DFT results

We ran HSE06-D3(BJ)//r²SCAN+rVV10 on H2 adsorbed on a full inhibitor layer of bis(dimethylamino)dimethylsilane (bound by SiMe2(NMe2)2 + H* → SiC4H12N* + C2H7N; 0.7 per nm²) on amorphous SiO2 with a methylated surface, used as a model of SiOCH, having 2.8 Si-CH3 and 1.4 OH per square nanometer (supercell area of 1.45 nm²) (remark: r2SCAN+rVV10 missed its lab check on layers' densities and losses; one patch of a glass that a learned potential made; the slab may have a lower form) and found that its adsorption energy for molecular (undissociated) adsorption, negative if favourable is -0.07 eV.
We ran r²SCAN+rVV10 on trichloro(cyclopentadienyl)hafnium adsorbed on a full inhibitor layer of butanethiol (bound by BuSH → C4H9S* + ½ H2; 5.7 per nm²) on clean Ru(0001) surface (supercell area of 1.57 nm²) (remark: not checked against measurements) and found that its adsorption energy for molecular (undissociated) adsorption, negative if favourable is -0.46 eV.